Simulation summary

[r²SCAN] AsNO [P-4], lattice parameters set to PNO values: average of the 4 shortest interatomic distances from the As site = 1.745 Å
[r²SCAN] CdAsP [C2]: average of the 4 shortest interatomic distances from the As site = 2.561 Å